When ThCr2Si2-type Co2ScSi2 is calculated with r2SCAN (remark: not checked against measurements), the Sc-s fraction of the projected DOS at the Fermi energy is 1 %, the Sc-p fraction of the projected DOS at the Fermi energy is 1 %, the PDOS_Sc-d(E_F)/ΣPDOS(E_F) is 29 %, the Co-s fraction of the projected DOS at the Fermi energy is 1 %, the Co-p fraction of the projected DOS at the Fermi energy is 3 % and the PDOS_Co-d(E_F)/ΣPDOS(E_F) is 45 %.